DFT results

Sn<sub>5</sub>InY<sub>8</sub> (space group I-4, #82), neutral Y vacancy (site 1 of 2), 28-atom cell by HSE06 hybrid DFT (remark: doubtful: the average over energy may be far from the value at the Fermi level itself, and can even change the other way) => near-Fermi-level density of states (DOS, window half-width ≈ 0.4 eV) 0.442 states/eV per atom
NbIr3 (space group Pm-3m), W substituting for Nb, 1 in 8 by LAK => near-Fermi-level density of states (DOS, window half-width ≈ 0.4 eV) 0.342 states/eV per atom
Hf<sub>2</sub>GeAs<sub>3</sub> (space group P-4m2, #115), neutral Ge vacancy, 24-atom cell by optB86b-vdW => near-Fermi-level density of states (DOS, window half-width ≈ 0.4 eV) 0.317 states/eV per atom
Au<sub>3</sub>RhCa<sub>4</sub> (space group R-3m, #166), neutral Rh antisite on the Au site (14-fold site), 32-atom cell by WC => near-Fermi-level density of states (DOS, window half-width ≈ 0.4 eV) 0.447 states/eV per atom
Mn<sub>6</sub>CN<sub>2</sub> (space group P-31m, #162), Cl on the N site, 1 in 6 by DFT-LDA => near-Fermi-level density of states (DOS, window half-width ≈ 0.4 eV) 0.930 states/eV per atom, spin polarisation of the electronic states near the Fermi level 15.80 %, cell spin magnetic moment 39.31 μB, maximum local spin moment 2.423 μB
BiInTi<sub>4</sub>N<sub>2</sub> (space group P-6m2, #187), O on the N site, 1 in 8 by HSE06 hybrid DFT => near-Fermi-level density of states (DOS, window half-width ≈ 0.4 eV) 0.443 states/eV per atom
Ca2ScPd4Ge3 (space group P-4m2), neutral N interstitial, 30-atom cell by r²SCAN+SOC => near-Fermi-level density of states (DOS, window half-width ≈ 0.4 eV) 0.504 states/eV per atom
RuO2 (space group Pa-3) by HSE06 hybrid DFT => near-Fermi-level density of states (DOS, window half-width ≈ 0.4 eV) 0.280 states/eV per atom
InCu<sub>6</sub>O<sub>8</sub> (space group Fm-3m, #225) by AM05 => near-Fermi-level density of states (DOS, window half-width ≈ 0.4 eV) 0.455 states/eV per atom
Mo<sub>2</sub>W<sub>5</sub> (space group R-3m, #166) by HSE06 hybrid DFT => near-Fermi-level density of states (DOS, window half-width ≈ 0.4 eV) 0.363 states/eV per atom
HfNiSi2 (space group P4/nmm) by r²SCAN+rVV10 => near-Fermi-level density of states (DOS, window half-width ≈ 0.4 eV) 0.574 states/eV per atom
PdCoTi<sub>2</sub>Ge<sub>2</sub> (space group Amm2, #38) by r2SCAN meta-GGA => near-Fermi-level density of states (DOS, window half-width ≈ 0.4 eV) 0.583 states/eV per atom, spin polarisation of the electronic states near the Fermi level -2.32 %, maximum local spin moment 1.452 μB
AlOsMoLi (space group F-43m, #216), neutral Mo antisite on the Os site, 32-atom cell by optB88-vdW => near-Fermi-level density of states (DOS, window half-width ≈ 0.4 eV) 0.382 states/eV per atom
Al<sub>4</sub>Ni<sub>3</sub>Ru (space group Cmmm, #65), Au on the Ru site, 1 in 4 by AM05 => near-Fermi-level density of states (DOS, window half-width ≈ 0.4 eV) 0.462 states/eV per atom
RhIrTa (space group P6<sub>3</sub>/mmc, #194) by N12 => near-Fermi-level density of states (DOS, window half-width ≈ 0.4 eV) 0.665 states/eV per atom
RuTiSr<sub>2</sub>O<sub>6</sub> (space group Fm-3m, #225) by HSE03 => near-Fermi-level density of states (DOS, window half-width ≈ 0.4 eV) 0.180 states/eV per atom, spin polarisation of the electronic states near the Fermi level -100 %, maximum local spin moment 1.294 μB